Simulation summary

Calculations on an antimony-on-tantalum substitution (SbTa) in L21 TaCo2Al (1 in 8) with r2SCAN+rVV10 yield a DOS near E_F (about ±0.4 eV) of 0.211 states/eV per atom, a degree of spin polarisation around E_F of 98.37 %, a total magnetic moment per cell of 16 μB and a largest single-site spin moment (m_max) of 1.233 μB.
With TM, we obtain for neutral oxygen in an interstitial position (O(i)) in tetragonal Ru3 Sc4 Si1 [P4/mmm, no. 123] (32-atom cell, from the pure elements) (remark: doubtful: it includes the strain energy of another functional's geometry) a defect formation enthalpy ΔH_f of -3.3 eV.
Calculations on a cadmium-on-zinc substitution (CdZn) (site 2 of 3) in orthorhombic Au1 Sn3 Sr2 Zn4 [C222, no. 21] (1 in 12) with AM05 yield a DOS near E_F (about ±0.4 eV) of 0.335 states/eV per atom.
Calculations on the (10-10) surface of RhCu5 [R32] (7.6 Å film) with PBEsol yield a surface formation energy of 2.0 J m⁻².
With MACE-MPA-0 (machine-learned potential), we obtain for Zr5TiN6 [P-6] a polycrystalline transverse sound velocity of 3.787 km s⁻¹ and a θ_D from elastic constants of 540.0 K.
With PBEsol, we obtain for trigonal In6 Mg1 Ni1 Sr2 [P-3m1, no. 164] a min. optical phonon freq. at Γ (imag. as negative) of 41.72 cm^-1.
Calculations on the triclinic Hf3 Lu4 O12(001) surface [P-1, no. 2] (12.4 Å film) with SevenNet-l3i5 (machine-learned potential) yield a surface formation energy of 1.6 J m⁻².
Calculations on trigonal Al6 Co1 Si2 [P31m, no. 157] with M06-SX yield a DOS near E_F (about ±0.4 eV) of 0.168 states/eV per atom.